First-principles data

compound & symmetry & system & functional & remark & result \\
\hline
low-density a-InGaZnO$_4$ model with ρ = 5.24 g·cm⁻³ & - & O atom (bonded to 2 In and 1 Ga; 2.95 Å from the defect) at an O vacancy holding two H (charge +2; as one H on metal and a hydroxyl; the missing O was bonded to 2 In and 2 Zn; nearest metals In at 2.0 Å, In at 2.2 Å, Zn at 2.2 Å, Zn at 2.3 Å and Ga at 3.4 Å) & DFT (r2SCAN) & such values missed their lab check; a learned potential made the glass & quadrupole coupling C_Q of ¹⁷O 5.24 MHz; field-gradient asymmetry η 0.41 \\
an isolated pair of neutral Rb and Pt atoms & - & lowest electronic state found, head-on collision, by centre-of-mass energy & scalar-relativistic r²SCAN & not checked against measurements; lacks spin-orbit coupling, which matters here & distance of closest approach (at 1 eV) 1.906 Å; distance of closest approach (at 3 eV) 1.815 Å; distance of closest approach (at 10 eV) 1.643 Å; distance of closest approach (at 30 eV) 1.437 Å; distance of closest approach (at 100 eV) 1.182 Å \\
two-atom system of uncharged Pd and Sb in free space & - & head-on approach along the lowest potential curve found, at the stated c.m. energy & scalar-relativistic LDA & not checked against measurements & distance of closest approach (at 1 eV) 1.875 Å; distance of closest approach (at 3 eV) 1.807 Å; distance of closest approach (at 10 eV) 1.661 Å; distance of closest approach (at 30 eV) 1.468 Å; distance of closest approach (at 100 eV) 1.216 Å; distance of closest approach (at 300 eV) 0.967 Å \\
NiAl & Pm-3m & free-standing 0.72 nm thick (100) film, 5 atomic layers, both faces Al-terminated, with 6.1 H atoms/nm² adsorbed in an ordered layer on the top face, 300 K, current along [010] & PBEsol on rescaled r²SCAN geometries & not checked against measurements & ballistic conductance per width 7.39 G₀/nm; ballistic conductance per cross-sectional area 0.800 ×10¹⁵ S/m²; ratio to the bulk's ballistic conductance per area 0.804; ratio to the bulk's conductivity (at the same constant relaxation time) 0.871 \\